Formula; Symmetry; Case; Functional; Remark; Result
Zr₂HfS₃Se₃; -; two-dimensional structure; r2SCAN+D3(BJ); -; "calculated widest gap in the density of states around E_F 1.103 eV; calculated energy of the lowest unoccupied state relative to the highest occupied state 1.103 eV"
hexagonal Co₃ZrSi₂; #191; -; HISS; -; density of states within about 0.4 eV of the Fermi energy 0.274 states/eV per atom
wolframite-type ScNbO4; P2/c; Ru substituting for Sc, 1 in 4; SOGGA; doubtful: it includes the strain energy of another functional's geometry; substitution energy E_sub 7.87 eV
tetragonal Ga₃S₄; #141; neutral interstitial hydrogen atom, S-rich limit, 28-atom supercell; BEEF-vdW; doubtful: it includes the strain energy of another functional's geometry; E_f 0.84 eV
tetragonal Ni₂HfSi₂(100) slab; #129; 7.4 Å thick layer; HISS; doubtful: it includes the strain energy of another functional's geometry; specific surface energy 2.27 J/m^2
tetragonal SnMgCs₂Te₄(100) slab; #121; 4.5 Å thick layer; TASK; -; electron affinity 3.05 eV
orthorhombic ZnCa₂O₃(100) slab; #71; 9.7 Å thick layer; r2SCAN meta-GGA; -; electron affinity 1.94 eV
Ag5Al; Cmmm; (010) surface, 18.1 Å film; HISS; doubtful; density of states within about 0.2 eV of the Fermi energy 0.256 states/eV per atom
tetragonal Zn₂SnSb₂(100) slab; #108; 12.5 Å thick layer; DFT (PBEsol); -; workfunction 4.86 eV
orthorhombic AgPt(010) slab; #59; 7.1 Å thick layer; rMS-RPBEl; -; density of states within about 0.2 eV of the Fermi energy 0.620 states/eV per atom
tetragonal Cu₂PdHf₂; #127; nickel substituting for palladium, sublattice concentration 1/6; r2SCAN meta-GGA; -; substitution energy E_sub 1.06 eV
trigonal Cu₂Ir; #164; cobalt substituting for copper, sublattice concentration 1/18; r2SCAN meta-GGA; -; "density of states within about 0.4 eV of the Fermi energy 0.668 states/eV per atom; DOS spin polarization near E_F -5.73 %; net μ_spin per cell 2.365 μB; largest local spin magnetic moment μ_spin 1.977 μB"